Computed values

When Zr6AlSn (space group P4/mmm, No. 123) is calculated with SCAN (remark: doubtful: it includes the strain energy of another functional's geometry), the formation enthalpy is -0.38 eV/atom.